PET-MAD-S 1.6 (machine-learned potential) predicts that TiCoSi (space group Pnma) (+3% uniaxial strain parallel to [010]) has a mean atomic volume of 12.9 Å^3/atom.
PBE gives GeSi4 (space group R-3m) a mean atomic volume of 21.0 Å^3/atom.
PBEsol gives Cd3MgSe4 (space group P-43m) a lowest q = 0 optical phonon frequency ν_opt (minus sign if imaginary) of 40.78 cm^-1.
PET-OMAD-S+D3(BJ) (machine-learned potential) predicts that AlN (ε_biax = +0.75% in the (0001) plane) has an E_strain of 1.607 meV atom⁻¹ and a direction-averaged in-plane stress σ_ip (positive for tension) of 3.254 GPa.
LDA gives NiSbTe4 (space group P2/m) a mean atomic volume of 26.0 Å^3/atom.
PBE predicts that HfTiGe2 (space group Pmma) (ε_biax = +0.75% in the (001) plane) has a density of electronic states g(E) within roughly 0.2 eV on either side of the Fermi level of 0.509 states/eV per atom, an E_strain of 1.426 meV atom⁻¹ and a direction-averaged in-plane stress σ_ip (positive for tension) of 1.803 GPa.
PET-OMAD-S+D3(BJ) (machine-learned potential) predicts that Ga4TeSeS2 (space group P3m1) (+2% uniaxial strain parallel to [1-100]) has a lowest q = 0 optical phonon frequency ν_opt (minus sign if imaginary) of 28.40 cm^-1.
HSE06 predicts that KLaCrO3 (space group C2) has a theoretical band gap of 2.30 eV.